DFT results

According to GGA-PBE, the hafnium oxide Hf8O13 (R-3) has an a-axis lattice constant of 8.301 angstrom, a lattice parameter c of 14.94 angstrom, a density of 9.143 g cm⁻³, a mean nearest-neighbour distance of 2.084 angstrom, a min. Hf–1NN distance of 1.998 angstrom and a distance from hafnium to the furthest atom in its first coordination sphere of 2.241 angstrom. According to HSE06 hybrid DFT, a nanosheet of HfSnSeS3 (-0.8% in-plane uniaxial strain perpendicular to the shortest lattice vector) has an ionization potential of 7.0 eV. At the GGA-PBEsol level, monoclinic GaAlO3 (C2/m) (-2% biaxial strain parallel to (001)) shows an electron effective mass m* of 0.32 m0. According to GGA-PBE, the strontium titanium ruthenium oxide Sr2TiRuO6 (P4/mmm) (+0.75% biaxial strain parallel to (001)) has an average DOS within approximately ±0.2 eV of the Fermi level of 0.370 states/eV per atom, an energy relative to the unstrained structure of 1.328 meV per atom and a direction-averaged in-plane stress σ_ip (positive for tension) of 2.553 GPa. At the r2SCAN meta-GGA level, fluorite-type cobalt disilicide (-2% biaxial strain parallel to (001)) (remark: without LO-TO splitting) shows a highest phonon wavenumber at q = 0 (without LO–TO splitting) of 366 cm-1. According to r2SCAN meta-GGA, the hafnium tungsten oxide HfWO5 (Pmm2) (+1% biaxial strain parallel to (001)) has a theoretical band gap E_g of 0.5 eV. According to PET-OMat-S (machine-learned potential), HgAs2O6 (P-31m) (+2.25% biaxial strain in the (0001) plane, other dimensions held) has an energy relative to the unstrained structure of 14.29 meV per atom and a direction-averaged in-plane stress σ_ip (positive for tension) of 7.982 GPa. At the LAK level, TiCu3O4 (P2/m) (at 1.5 GPa) shows a largest local spin magnetic moment μ_spin of 0.653 μB.